Calculated properties

Within GGA-PBEsol, the (010) surface of Ge2STe in Cm (4.0 Å film) is found to have an electron affinity of 3.9 eV.